DFT results

optB86b-vdW predicts that Tb₂CI₂ [No. 164] has a density of 7.19 g/cm³ and an energy above competing phases of 27 meV/atom.
r2SCAN meta-GGA gives Ti₄TaN₄ [No. 87] a density of 7.44 g/cm³, a cohesive energy of 6.79 eV/atom and a states at Fermi level of 0.40 per eV per atom.